Computed values

Sc₂AlSiB₂C₂ [P3m1] by r²SCAN → cell volume per atom 10.8 Å³/atom